{"compound": "RuCl2* → RuCl* + Cl* on a RuSi(110) slab (CsCl type, Ru/Si-terminated) with a preadsorbed Si coverage of 14.4 nm⁻²", "system": "0.97 nm² surface supercell", "method": "r2SCAN+rVV10//rev-vdW-DF2", "remark": "this method puts whole depositions too far uphill; the surface itself rearranges; an adsorbed state may be short-lived", "ΔE of reaction with adsorbates at infinite separation [eV]": -0.70}
{"compound": "zb-ZnS(110), bare", "system": "etch step *SH + *SH → *S + H2S(g) (H2S forming from SH and a neighbouring SH; once the site has reacted with 2 HBr), surface unit cell of 1.22 nm²", "method": "r2SCAN+rVV10", "remark": "not checked against measurements; the initial surface may have a lower form", "ΔE to the separated products [eV]": 1.09, "E_rxn to the adsorbed product state [eV]": 0.06}
{"compound": "surface reaction SiH3SiH2_ads → SiH3_ads + SiH2_ads at the Si/Ti-terminated (0001) surface of Ti5Si3", "method": "r2SCAN+rVV10//rev-vdW-DF2", "remark": "not checked against measurements; run without spin, with rev-vdW-DF2's change with spin added; the program warned about an electronic state", "ΔE of reaction with adsorbates at infinite separation [eV]": -1.01}
{"compound": "Si(111), with one H on each top Si atom", "system": "etch step (*Si)SiBr3 + Br(g) → *Si• + SiBr4(g) (Br• breaking the last Si-Si back bond; once the site has reacted with 2 HBr), 1.15 nm² cell", "method": "rev-vdW-DF2//r2SCAN+rVV10", "remark": "not checked against measurements; its electronic state is in doubt; the path was followed in a higher electronic state; without the halogen atom's spin-orbit coupling", "ΔE from separated reactants to adsorbed products, prior to desorption [eV]": -2.39}
{"compound": "CH2 + O → CH + OH reaction with all species adsorbed on Rh(100)", "method": "rev-vdW-DF2", "remark": "not checked against measurements", "ΔE of reaction with adsorbates at infinite separation [eV]": -0.80}
{"compound": "pristine Co(0001) surface", "system": "reaction OH* → O* + H* (ligand's decomposition on a metal; following H2O → OH* + H), surface cell area 0.84 nm²", "method": "RPBE//r2SCAN+rVV10", "remark": "not checked against measurements", "ΔE_rxn [eV]": -0.06}
{"compound": "H loss from cyclo[C(CH)CCCHCH(O)]* to the surface, giving cyclo[C(CH)CCCCH(O)]* + H*, on Ir(100)", "method": "optB88-vdW//rev-vdW-DF2", "remark": "not checked against measurements", "ΔE of reaction with adsorbates at infinite separation [eV]": 0.48}
{"compound": "amorphous SiOₓ with x = 1.5 (modelled as Si44O66)", "system": "reaction Si-Si + HCl → Si-Cl + H-Si of one molecule with one Si-Si bond, at one 2.33 Å bond picked as typical, with the attacked Si bonded to 3 O and 1 Si, and the leaving Si to 1 O and 3 Si at angles of 104°, 108° and 114° to the bond", "method": "PBE0-D3(BJ) on r2SCAN+rVV10 geometries", "remark": "the same calculation in r2SCAN+rVV10 missed its lab check on reaction energies; the glass is a bond-switching model", "reaction energy ΔE referenced to the isolated molecule and the bare glass, negative if favorable [eV]": 0.25}